Task: estimate the r²SCAN result for CeNiN (P4_2/mmc).
Answer: magnetization M 0.00 Bohr magnetons per atom

Task: estimate the HSE06 result for ilmenite-type magnesium metastannate (R-3).
Answer: magnetization M 0.00 Bohr magnetons per atom

Task: estimate the PBE+D3 result for TiAs2S2 (R-3m).
Answer: magnetization M 0.00 Bohr magnetons per atom

Task: estimate the r²SCAN result for Cs3ZnGaO4 (P2_12_12_1).
Answer: magnetization M 0.00 Bohr magnetons per atom

Q: What does r2SCAN+rVV10 give for RbCu2VS4 (Ama2)?
A: The magnetization M is 0.00 Bohr magnetons per atom.

Q: What does r2SCAN+rVV10 give for CdGa2Te2Cl4 (P2/m)?
A: The magnetization M is 0.00 Bohr magnetons per atom.

Q: What does r²SCAN give for Na3Lu2(PO4)3 (C2/c)?
A: The magnetization M is 0.00 Bohr magnetons per atom.

Q: What does rev-vdW-DF2 give for Sn2OBrF (C2/m)?
A: The magnetization M is 0.00 Bohr magnetons per atom.

Task: estimate the r²SCAN result for BiAsO4 (Pmn21).
Answer: magnetization M 0.00 Bohr magnetons per atom

Q: What does r2SCAN+rVV10 give for Tl4HfTe4 (R-3)?
A: The magnetization M is 0.00 Bohr magnetons per atom.

Q: What does HSE06+D3 give for SbF3 (Swarts reagent) (Ama2)?
A: The magnetization M is 0.00 Bohr magnetons per atom.

Task: estimate the r²SCAN result for ZrNb2 (I4/mmm).
Answer: magnetization M 0.00 Bohr magnetons per atom

Task: estimate the r2SCAN+rVV10 result for LaNiBH (P4/nmm) (remark: the magnetic order is undecided).
Answer: magnetization M 0.07 Bohr magnetons per atom

Task: estimate the HSE06 result for AgHgTaSe4 (I-4).
Answer: magnetization M 0.00 Bohr magnetons per atom

Q: What does r²SCAN give for Zn4GaPS4 (I-4)?
A: The magnetization M is 0.00 Bohr magnetons per atom.

Q: What does r2SCAN+rVV10 give for Sb2O3 (antimony sesquioxide) (P2_1/c)?
A: The magnetization M is 0.00 Bohr magnetons per atom.

Task: estimate the r2SCAN+rVV10 result for LiAlF4 (lithium aluminum tetrafluoride) (P3_121).
Answer: magnetization M 0.00 Bohr magnetons per atom

Task: estimate the r²SCAN result for KLiSiF6 (P312).
Answer: magnetization M 0.00 Bohr magnetons per atom

Task: estimate the r²SCAN result for MoSiP (P4/nmm).
Answer: magnetization M 0.00 Bohr magnetons per atom

Q: What does r2SCAN+rVV10 give for HgZrTe (P4/nmm)?
A: The magnetization M is 0.00 Bohr magnetons per atom.

Q: What does r2SCAN+rVV10 give for Ca2PBr (R-3m)?
A: The magnetization M is 0.00 Bohr magnetons per atom.

Q: What does r²SCAN give for MgOsSi (P4/nmm)?
A: The magnetization M is 0.00 Bohr magnetons per atom.

Task: estimate the r2SCAN+rVV10 result for Na2PdPt2Se4 (Fmmm).
Answer: magnetization M 0.00 Bohr magnetons per atom

Task: estimate the r²SCAN result for LiAg2 (I4/mmm).
Answer: magnetization M 0.00 Bohr magnetons per atom